Calculated properties

Ga substituting for Hf near the a-HfO$_{2}$/a-InGa$_{3}$Zn$_{2}$O$_{8}$ interface, distance to interface 1 = 6.1 Å, in a-HfO$_{2}$, O coordination number 7 by HSE06 (remark: one site in one model; a metastable level; includes a wider rearrangement of the stack; involves a charge at which the stack's own anions bond to each other; this method missed its lab check) => (+1/0) charge transition level above the VBM of amorphous InGa$_{3}$Zn$_{2}$O$_{8}$ 2.17 eV, conduction band minimum of amorphous InGa$_{3}$Zn$_{2}$O$_{8}$ minus the (+1/0) charge transition level 0.69 eV, (+1/0) charge transition level above the VBM of amorphous HfO$_{2}$ 1.65 eV, conduction band minimum of amorphous HfO$_{2}$ minus the (+1/0) charge transition level 3.90 eV